tetragonal Sr$_{4}$GeTe$_{2}$ [I-42d, tetragonal] by r2SCAN+rVV10 => bulk modulus K 34 GPa
hexagonal Y$_{2}$Cu$_{5}$Bi [P-6m2, hexagonal] by r2SCAN => magnetic moment per atom 0.0 μ_B/atom
orthorhombic Mn$_{3}$WN$_{4}$ [Pmn2$_{1}$, orthorhombic] by r2SCAN => ΔH$_{f}$ -0.6 eV per atom
Ta4Pt5Ge5 [P212121] by r2SCAN => atomic volume 17 Å³/atom
trigonal FrRb$_{2}$NaRu$_{2}$O$_{8}$ [P-3m1, trigonal] by r2SCAN => reaction energy for O$_{2}$ evolution 1.69 eV per molecule, first-stage gravimetric O$_{2}$ release capacity 0.7 %
Ag2GaAlS4 [I-4] by r2SCAN => ΔH$_{f}$ -0.8 eV per atom
cubic Mg$_{3}$SbN [Pm-3m, cubic] by r2SCAN => magnetic moment per atom 0.0 μ_B/atom
beta-vanadia by r2SCAN+U+rVV10 => crystal density 3.87 g/cm^3, decomposition energy ΔE$_{d}$ (compound minus competing phases) 9 meV atom⁻¹; vs observed: V2O5 (orthorhombic, Pmmn): density = 3.35 g/cm³ (theoretical density)
trigonal CaPtOF$_{2}$ [P-3m1, trigonal] by r2SCAN => ΔH$_{f}$ -2.4 eV per atom
tetragonal LaHfSbO$_{5}$ [P4/mmm, tetragonal] by r2SCAN+rVV10 => ΔH$_{f}$ -3.0 eV per atom
CaRu2O5 [Cmc21] by r2SCAN => atomic volume 11 Å³/atom
Al7O2F17 [C2/c] by r2SCAN => magnetic moment per atom 0.0 μ_B/atom
orthorhombic ScWC [Pmmn, orthorhombic], non-spin-polarized by r2SCAN => atomic volume 15 Å³/atom
monoclinic AlCrGeSe$_{5}$ [P2$_{1}$/c, monoclinic] by r2SCAN+rVV10 => crystal density 4.36 g/cm^3, decomposition energy ΔE$_{d}$ (compound minus competing phases) 19 meV atom⁻¹, crystal binding energy relative to isolated atoms 3.81 eV per atom
YMn2Co3 [#191] by r2SCAN => bulk modulus K 121 GPa
FePb2Sb [I4/mmm] by r2SCAN+rVV10 => crystal density 9.63 g/cm^3, decomposition energy ΔE$_{d}$ (compound minus competing phases) 136 meV atom⁻¹, crystal binding energy relative to isolated atoms 3.37 eV per atom, density of states at the Fermi level 0.45 per eV per atom